Computed values

Crystal	System	Method	Remark	net Pt GPC at 200 °C [atoms/nm²]
thermal ALD of Pt on Pt(111) using Pt(CH3)2(COD) followed by H2O2	doses: 10 Pa for 2 s then 100 Pa for 10 s, with 5 s purges, cod: 1,5-cyclooctadiene	a mean-field microkinetic model on r2SCAN+rVV10//rev-vdW-DF2 (worse than guessing on published processes)	this model missed its lab check; the precursor already loosens a ligand as it lands; the model has no sink for the precursor's carbon, so any that stays limits growth; saturation is unsure, as dense layers rebuild the surface; self-limited growth, with solid C favoured	0.99